DFT results

Formula & Space group & Case & Theory & Valence band maximum below the vacuum level [eV] \\
\hline
(100)-oriented Al$_8$As$_7$Sb surface & F$\bar{4}$3m & terminated by half a plane of Al, with 4 As beneath, from the bulk band edges & HSE06 & 5.7 \\
ZnMnSi2O6 & C2/c & (100) surface, ending in O over O, Si, half a plane of O and ZnMn, from the bulk band edges & r²SCAN+U & 7.2 \\
(10$\bar{1}$4)-oriented GeSbTe$_3$ surface & R$\bar{3}$ & Te-terminated, with Te, Sb and Ge beneath, from the bulk band edges & r²SCAN+rVV10 & 4.8 \\
Nb3Cl8 & P-3m1 & (0001) surface, ending in Cl over 3 Cl, from the bulk band edges & HSE06 & 5.2 \\
(11$\bar{2}$0)-oriented Ca$_4$CoO$_6$ surface & R$\bar{3}$c & terminated by 2 Ca, with 2 O beneath, from the bulk band edges & r²SCAN+U & 4.3 \\
(001)-oriented thallium tetrathiophosphate surface & Pnma & Tl-terminated, with S, 2 S (out of PS$_2$), P (out of PS$_2$) and 2 Tl beneath, from the bulk band edges & r²SCAN+rVV10 & 5.6 \\
(100)-oriented Ca$_2$Ge$_3$O$_8$ surface & C2/m & Ca-terminated, with 4 O beneath, from the bulk band edges & HSE06 & 4.2 \\
(101)-oriented O$_6$Sn$_2$Ti surface & P4$_2$/mnm & O-terminated, with Ti beneath, from the bulk band edges & r²SCAN & 7.8 \\
CaPbO3 & Pnma & (010) surface, ending in O over Pb, from the bulk band edges & HSE06 & 6.7 \\
ScGa3N4 & Cm & (11-1) surface, ending in Ga2N2 over ScGaN2, from the bulk band edges & r²SCAN & 6.4 \\
(10$\bar{1}$)-oriented rubidium fluorosulfite surface & P2$_1$/m & S-terminated, with 2 O beneath, from the bulk band edges & r²SCAN & 6.7 \\
(110)-oriented Cd$_2$CuInS$_4$ surface & I$\bar{4}$2m & S-terminated, with 2 Cd beneath, from the bulk band edges & HSE06 & 6.0 \\